Computed values

CaCo2Si2 (I4/mmm), -1.2% biaxial strain in the (001) plane; BEEF-vdW; atomic volume: 14.8 Å³/atom
Sr2CN2BrI (Cm); GGA-PBEsol; atomic volume: 24.6 Å³/atom
Ga4AlN4As (I-4m2); HSE12; atomic volume: 12.9 Å³/atom
Mg2PdAuAl (C2/c); HSE06; atomic volume: 18.2 Å³/atom
Sr2Ag2AsPO8 (Amm2); GGA-PBEsol; atomic volume: 14.4 Å³/atom
K2Mg2PSb (P4mm); PET-MAD-S 1.6 (machine-learned potential); atomic volume: 28.2 Å³/atom
Zn2SnSe4 (I-4); WC; atomic volume: 24.6 Å³/atom
Ni2PtAl3 (Cmmm); HSE06; atomic volume: 12.7 Å³/atom
ZnGeO3 (Amm2); rigid-ion Morse (force field); atomic volume: 14.0 Å³/atom
PdAu4In (P-1); r²SCAN; atomic volume: 17.5 Å³/atom
ZnHg3SSe2Te (Pmm2); GGA-PBEsol; atomic volume: 27.3 Å³/atom
BaSr3Pd (Pm-3m); r²SCAN; atomic volume: 46.6 Å³/atom